AuNb8 (I4/mmm) was studied in HSE06, where its theoretical band gap equals 0.0 eV.

Within PBEsol, Ta4W2Ti3 (P-3m1) (on the lattice of Ta4W2Mo3) is found to have a phonon-limited basal-plane resistivity at 300 K of 39.51 uOhm cm, a phonon-induced electrical resistivity in the c direction at 300 K of 37.63 uOhm cm, a dimensionless electron–phonon coupling λ_el-ph of 0.904 and a mean free path of electrons at 300 K of 2.025 nm.